[EAM (force field)] Co₉MoTa₂ (space group P-3m1) (remark: without LO-TO splitting): maximum zone-center phonon frequency (no LO-TO splitting) = 292 1/cm
[DFT (PBEsol)] Pd₂LaSbP (space group P4/nmm) (remark: without LO-TO splitting): maximum zone-center phonon frequency (no LO-TO splitting) = 303 1/cm
[MACE-MPA-0 (machine-learned potential)] Sn₆Fe₄Y (space group I-42m) (remark: without LO-TO splitting): maximum zone-center phonon frequency (no LO-TO splitting) = 229 1/cm
[DFT (r2SCAN)] Mo2CrRuN4 (space group P-3m1) (remark: without LO-TO splitting): maximum zone-center phonon frequency (no LO-TO splitting) = 602 1/cm
[PET-MAD-S 1.6 (machine-learned potential)] SnNaF₂Br (space group P2₁/m) (remark: without LO-TO splitting): maximum zone-center phonon frequency (no LO-TO splitting) = 415 1/cm
[PET-OMat-S (machine-learned potential)] Pb₅S₂Se₃ (space group Immm) (remark: without LO-TO splitting): maximum zone-center phonon frequency (no LO-TO splitting) = 182 1/cm
[MACE-MPA-0 (machine-learned potential)] SnAgScS₃ (space group Cmcm) (remark: without LO-TO splitting): maximum zone-center phonon frequency (no LO-TO splitting) = 305 1/cm
[PET-OMAD-S (machine-learned potential)] Bi₂SnCd (space group I-42d) (remark: without LO-TO splitting): maximum zone-center phonon frequency (no LO-TO splitting) = 145 1/cm